DFT results

crystal & space group & system & theory & remark & result \\
\hline
InGaZnO4 & P2/m & Li on Zn's site next to Sn on Ga's site, with its cations ordered, in its lowest form at each charge & HSE06 & the pair may not be bound; the supercell may bias an open shell's anisotropy; not checked against measurements & min eig(P_ij), elastic dipole tensor, q = +2, E_F − E_VBM = 0 (positive for expansion) 7.1 eV; intermediate principal value of the elastic dipole tensor (positive = expansive) for charge state +2, Fermi level at the VBM 10.6 eV; largest principal value of the elastic dipole tensor in charge state +2 with the Fermi level at the VBM (positive for lattice expansion) 19.2 eV \\
Pca2₁ Hf₀.₅Zr₀.₅O₂ with 3.12% Ca on cation sites, compensated by vacancies on 1.56% of O sites & - & (111) thin film, in-plane biaxial strain +3%, one Zr₁₆Hf₁₅CaO₆₃ quasirandom supercell, homogeneous ferroelectric switching along the Pbcm path in which O²⁻ penetrates the cation planes & HSE06 on r²SCAN+rVV10 geometries & - & theoretical band gap (at the transition state) 5.0 eV \\
OH⁻ loss from ZrF₃(OH)⁻ to form ZrF₃ in the gas phase & - & - & ωB97M-V//ωB97X-D3(BJ) & not checked against measurements & E_diss at 0 K 4.02 eV \\
initially clean bixbyite In₂O₃(111) with 1.7 O atoms per nm² each replaced by 2 Cl & - & reaction O(surface) + Cl2(g) → 2 Cl(surface) + 1/2 O2(g), 1.78 nm² slab cell & HSE06//r²SCAN+rVV10 & not checked against measurements & mean reaction energy between zero coverage and this coverage -2.12 eV \\
vacuum-separated ZrO₂ (011) slab containing 8 cation layers and constructed from the monoclinic structure (space group P21/c) & - & 2 F in place of one O, substitution density 3 per 38 Å² on each surface & r²SCAN+rVV10 & not checked against measurements & effective coordination number (ECoN) of cation layer 1, counted from the surface (average of the two surfaces) 5.8; effective coordination number (ECoN) of cation layer 2, counted from the surface (average of the two surfaces) 6.7; effective coordination number (ECoN) of cation layer 3, counted from the surface (average of the two surfaces) 6.7; effective coordination number (ECoN) of cation layer 4, counted from the surface (average of the two surfaces) 6.4 \\
tungsten (W) & #229 & substrate-free layer, 3.01 nm thick, parallel to the (100) plane, d = 19 ML, current parallel to [001], T = 300 K & PBEsol on rescaled r²SCAN geometries & not checked against measurements & ballistic conductance per unit width 28.9 G₀/nm; ballistic conductance per unit area 0.747 ×10¹⁵ S/m²; ballistic conductance per unit area normalised by its bulk value 0.755; (σ/τ)/(σ/τ)_bulk at equal constant τ 0.439 \\
Ti₂Ni₂In & #136 & structure optimized with r2SCAN & r²SCAN & - & Fermi velocity averaged over the Fermi surface 3.04 ×10⁵ m/s \\
iridium monosilicide (IrSi) & #62 & Cᵢ diffusion, slowest axis ∥ [010] & r²SCAN+rVV10 + harmonic transition-state theory on rescaled r²SCAN geometries and vibrations & not checked against measurements & log10 of the diffusion coefficient in m²/s at 100 °C -27.8; log10 of the diffusion coefficient in m²/s at 400 °C -18.2; log10 of the diffusion coefficient in m²/s at 800 °C -13.7; diffusion E_a (local Arrhenius slope, 400 °C) 1.60 eV; log₁₀ of the diffusivity prefactor in m²/s at 400 °C -6.2 \\